Computed values

crystal  symmetry  method  average volume per atom [Å^3/atom]
monoclinic ZnHg<sub>4</sub>Se<sub>2</sub>Te<sub>3</sub>  C2/m  SevenNet-0 (machine-learned potential)  27
cubic PtBiS  P2<sub>1</sub>3  WC  21